First-principles data

At the PBEsol on HSE06 geometries level, In on Hf's site next to Y on Hf's site in monoclinic HfO2 in P21/c (charge -1, spin 1/2, about C1 symmetry, nucleus: Hf with 7 O at 2.06 to 2.16 Å, 2.1 Å from the atom with the most spin) (remark: this charge is never the stable one) shows a Voronoi atomic spin population ρ of -0.014 electrons.